{"formula": "underdense amorphous InGaZnO4 of density 4.75 g/cm³", "case": "Ga atom (neighbours O at 1.87, 1.90 and 1.92 Å; nearest metal Ga at 2.81 Å; 1.77 Å from the defect) with the most spin in its sphere at an O vacancy (charge +1; the missing O was bonded to 1 Ga and 2 Zn; nearest metals Ga at 1.8 Å, Zn at 2.6 Å, Zn at 2.8 Å, In at 3.0 Å and Ga at 3.7 Å)", "xc": "DFT-r2SCAN", "remark": "a learned potential made the glass; this form is never the stable one in HSE06", "atomic s spin population ρ_s in the PAW sphere [electrons]": 0.152, "α minus β p-electron population in the atom's PAW sphere [electrons]": 0.117, "local d spin magnetization in the PAW sphere [electrons]": 0.005}
{"formula": "TaSi2(10-12) slab with one Ga atom substituted at the Ta site 3.3 Å below its Si-terminated surface", "xc": "RPBE on rescaled rev-vdW-DF2 geometries", "remark": "the same calculation in rev-vdW-DF2 missed its lab check on pure metals", "substitution energy of Ga for Ta (Ga referenced to gas-phase GaH3 minus 3/2 H2, Ta to solid Ta) [eV]": 2.23, "impurity segregation energy, E(this site) − E(same site type 4.2 Å deep) [eV]": -0.47}
{"formula": "bare Rh(111)", "case": "surface Rh atom (bonded to 9 Rh, and to C and Al of the adsorbate; 0.2 Å above the adsorbate-free surface's top heavy atom) beside intact adsorbed AlMe2Cl, coverage 1.01 per nm²", "xc": "r²SCAN+rVV10", "remark": "partly dissociated, with a bond stretched by over 18%; at best metastable, as a reacted form is lower", "d_min(Rh–Rh) [Å]": 2.65, "longest Rh–Rh bond length [Å]": 2.80, "rhodium–carbon bond distance to the adsorbate [Å]": 2.14, "rhodium–aluminum bond distance to the adsorbate [Å]": 2.47}
{"formula": "zero-bias MIM junction of FE Hf0.5Zr0.5O2(001) (Pca2_1) with W(110) on both sides", "case": "8 cation planes thick, ordered alloy, bcc W strained to fit the film, abrupt single-domain model, polarization counted from cubic fluorite, with 1 O removed for each outermost cation at its top interface, polarized toward the top interface", "xc": "TASK on r²SCAN+rVV10 geometries", "remark": "not checked against measurements", "Φ_n(top interface) − Φ_n(stoichiometric top interface) [eV]": -1.67}